DFT results

crystal, space group, case, theory, result
Ba₄AsSe₂I, "P2/m, no. 10", -, PBEsol, frequency of the lowest Γ-point optical mode (negative values denote imaginary frequencies) 45.75 cm⁻¹
Na2Pd3O4, Immm, -2% uniaxial strain along [001], r2SCAN, frequency of the lowest Γ-point optical mode (negative values denote imaginary frequencies) 79.57 cm⁻¹
TiNbNi2Zn2, P-3m1, -, PBEsol, frequency of the lowest Γ-point optical mode (negative values denote imaginary frequencies) 104.8 cm⁻¹
LiInTe₂ (lithium indium telluride), "P3̄m1, no. 164", -, PBEsol, frequency of the lowest Γ-point optical mode (negative values denote imaginary frequencies) 86.63 cm⁻¹
NaAlS₂ (sodium aluminum sulfide), "C2/c, no. 15", in the unit cell of InAlS₂, PBEsol, frequency of the lowest Γ-point optical mode (negative values denote imaginary frequencies) 65.93 cm⁻¹
BaPbCdO₂Br₂, "Cm, no. 8", -, PBEsol, frequency of the lowest Γ-point optical mode (negative values denote imaginary frequencies) 55.08 cm⁻¹
Ba2BiNbO6, R-3, "+2% biaxial strain in the (0001) plane, other dimensions held", PBEsol, frequency of the lowest Γ-point optical mode (negative values denote imaginary frequencies) -64.64 cm⁻¹; ⟨ε_∞⟩ 6.084; zero-frequency electronic refractive index (directional average) 2.467; birefringence (n_e − n_o) -0.033
WMoRu₅Rh intermetallic, "Amm2, no. 38", -, SevenNet-0 (machine-learned potential), frequency of the lowest Γ-point optical mode (negative values denote imaginary frequencies) 33.06 cm⁻¹